Calculated properties

Mg3Hf4Zr2 in P-1, at 3 GPa by DFT-PBEsol -> volume 21 Å3/atom
ZnLiRbO₂ in P3m1, fixed KLiZnO₂ cell by hybrid DFT (HSE06) -> theoretical Eg (direct) 3.772 eV
NiRuCoSc₃ in I4/mmm by hybrid DFT (HSE06) -> Voigt–Reuss–Hill shear modulus 76.51 GPa, E_VRH 192.6 GPa, Poisson's ratio (Voigt–Reuss–Hill average) 0.259, polycrystalline longitudinal sound velocity 6.127 km s⁻¹, shear sound speed (polycrystalline) 3.496 km s⁻¹, Debye temperature from elastic constants 462.6 K
YK₂O₆I in Fm3̄m by r2SCAN+D3(BJ)-ATM -> volume 14 Å3/atom
Al₆Zn₂Au in P6̄2m by DFT (LDA) -> volume 16 Å3/atom
TiSn3S5Se3 in R3m by optB88-vdW (remark: doubtful: it includes the strain energy of another functional's geometry) -> enthalpy of formation -0.6 eV/atom
CuTiZr₂ in P4₂/mmc by DFT-PBEsol -> volume 18 Å3/atom
PdCa₂H₄ in I4/mmm by DFT-PBEsol -> Debye temperature from elastic constants 421.4 K
Al₂FeSi in P6₃/mmc by DFT (LDA) -> DOS within ~0.2 eV of EF 0.363 states/eV per atom
SrCs₂Ge₂Se₂S₂ in C2/m by mTASK -> theoretical band gap 1.6 eV
PdKRbC₂ in P3m1 by vdW-DF-cx -> theoretical Eg (direct) 1.615 eV
ordered CdCl₁.₅Br₀.₅ in Pmm2 by DFT (LDA) -> theoretical Eg (direct) 2.497 eV
LuIn3C6N12 in R3 by DFT-PBEsol -> polycrystalline longitudinal sound velocity 5.434 km s⁻¹, shear sound speed (polycrystalline) 2.680 km s⁻¹, Debye temperature from elastic constants 368.5 K
BiY₆O₁₂ in R3̄, uniaxial ε_[0001] = -2.4%, ε⊥ = 0 by hybrid DFT (HSE06) -> theoretical band gap 0.0 eV
PdNaCsH₂ in I4mm, +0.75% equibiaxial strain in (001) by r2SCAN+D3(BJ)-ATM (remark: without LO-TO splitting) -> highest Γ-point phonon frequency 1773 cm-1
VSr₃PO₈ in R3m, pressurized to 10 GPa by DFT (r2SCAN) -> lowest ω_opt(Γ) (< 0 if imaginary) 35.49 cm-1